Calculated properties

r²SCAN+rVV10 gives Al₂CuAgS₄ in I4̄2m, No. 121 a density of 3.77 g/cm³, an energy above competing phases of 38 meV/atom and a cohesive energy of 4.28 eV/atom. r²SCAN+rVV10 predicts that ThTl₂Te₃ in C2/m, No. 12 has a lattice thermal conductivity in its best direction at 300 K by the Boltzmann equation in r2SCAN of 0.87 W/(m K) and a rise in the lattice thermal conductivity in r2SCAN with dispersion forces at 300 K with one isotope of each element of 0.2 %. r2SCAN meta-GGA predicts that InTi₂N MAX phase has a spread of the superconducting gap over the Fermi surface in r2SCAN, with any correction for spin-orbit coupling of 119 %, a London penetration depth without defects in r2SCAN, with any correction for spin-orbit coupling of 70 nm, a coherence length without defects in r2SCAN, with any correction for spin-orbit coupling of 327 nm, a product of λ and the phonons' mean square energy in r2SCAN, with any correction for spin-orbit coupling of 537 meV² and a logarithmic mean energy of the phonons that couple of 27.7 meV. r2SCAN meta-GGA predicts that Zr₃InN₂ in P6₃/mmc, No. 194 has a phonon-limited resistivity at 300 K of 89.8 μΩ cm. r2SCAN meta-GGA gives CaSr₄O₅ in R3̄m, No. 166 (temperature: 300) a lattice thermal conductivity in its best direction at 300 K by the Boltzmann equation in r2SCAN of 7.55 W/(m K), a mean lattice thermal conductivity with one isotope of each element at 300 K by the Boltzmann equation in r2SCAN of 7.32 W/(m K), a share of the heat-carrying phonons' scattering that is by four-phonon collisions at 300 K by the Boltzmann equation in r2SCAN of 8.1 %, a free path beyond which half of the heat is carried at 300 K by the Boltzmann equation in r2SCAN of 45.0 nm, a lattice thermal conductivity along a at 300 K by the Boltzmann equation in r2SCAN of 7.55 W/(m K) and a lattice thermal conductivity along b at 300 K by the Boltzmann equation in r2SCAN of 7.55 W/(m K). r²SCAN, with independent particles gives Heusler SnNi₂Mg a film's extinction coefficient k at 193 nm of 2.50, a film's refractive index n at 193 nm of 1.66 and a thickness for an optical density of 3 at 193 nm of 43 nm. r2SCAN meta-GGA gives TbS₂H in P2₁/m, No. 11 a formation energy of -1.58 eV per atom. r2SCAN meta-GGA predicts that In₄GeBi₂Te in I4̄2m, No. 121 has a magnetic moment of 0.00 μB per atom. r2SCAN meta-GGA predicts that Sc3Mg4Al in Im-3m has a redness a* less yellowness b* of 1.1. Boltzmann equation in PBEsol gives Ag2MgSiTeS3 in Cm (temperature: 300) a mean lattice thermal conductivity at 300 K by the Boltzmann equation in PBEsol of 0.70 W/(m K), a lattice thermal conductivity in its worst direction at 300 K by the Boltzmann equation in PBEsol of 0.51 W/(m K), a ratio of the best direction's lattice thermal conductivity to the worst's at 300 K by the Boltzmann equation in PBEsol of 1.98, a mean width of the phonons, as a share of their frequency, at 300 K by the Boltzmann equation in PBEsol of 7.46 % and a share of the lattice thermal conductivity that is tunnelling between modes at 300 K by the Boltzmann equation in PBEsol of 22.66 %. r²SCAN+U predicts that ZnCo3Fe8O16 in P-4m2 has a free path beyond which half of the heat is carried at 300 K by the Boltzmann equation in r2SCAN+U of 187.3 nm and a share of the heat-carrying phonons' scattering that is by four-phonon collisions at 300 K by the Boltzmann equation in r2SCAN+U of 4.0 %. HSE06 hybrid DFT gives CdCu₂SiSe₃S in Pmn2₁, No. 31 a magnetic moment of 0.00 μB per atom. Boltzmann equation in PET-OMat, on a structure that the potential relaxed and DFT didn't gives MoVFeMgO₈ in P2/m, No. 10 (temperature: 300, grain: 50) a mean lattice thermal conductivity in grains of 50 nm at 300 K by the Boltzmann equation in a learned potential of 3.42 W/(m K). the Wannier-Mott model (on r²SCAN's masses and permittivity) predicts that ZnMg₂S₃ in Cmc2₁, No. 36 (remark: by the Wannier-Mott model) has a calculated binding energy of the exciton that the optical gap counts of 0.14 eV. r2SCAN meta-GGA predicts that the (110) surface of Ti5Si4 in P41212 has a surface energy of 2.04 J/m². r2SCAN meta-GGA gives Ga₂BaSiSe₆ in P1, No. 1 an electronic permittivity by r2SCAN of 6.05.